Computed values

Compound  Case  Theory  Remark  Lower of the two F vibrational frequencies perpendicular to the path (host atoms fixed) [cm-1]  F local vibrational mode (LVM) frequency, higher of two normal to the migration path, host frozen [cm-1]
the transition state for diffusion of F into the Co/Si-terminated CoSi2(110) surface  the most weakly bound atom of an adsorbed layer of 9.9 F atoms/nm² (8 per cell), with the others left on the surface, between its most stable site on the surface and that up to 2.15 Å deep  rev-vdW-DF2  the layer reconstructs the surface, and other reconstructions may be lower; the saddle leads to a state with another adatom moved  240  538